DFT results

- amorphous InGaZnO4 of low density (5.24 g/cm³), O atom (bonded to 2 In and 1 Zn; 1.60 Å from the defect) at interstitial H (charge +1; as a hydroxyl; nearest metals Zn at 2.4 Å, In at 2.5 Å, In at 2.7 Å, In at 2.7 Å and Zn at 3.6 Å): r2SCAN (remark: not checked against measurements; a learned potential made the glass; without the cell's charged background, about 0.2 eV higher per unit of positive charge; with the core hole its sign may differ) O 1s binding energy shift in the initial-state approximation, relative to the O mean in the pristine film -0.17 eV, initial-state O 1s core-level binding energy shift relative to the same atom in the defect-free structure 0.33 eV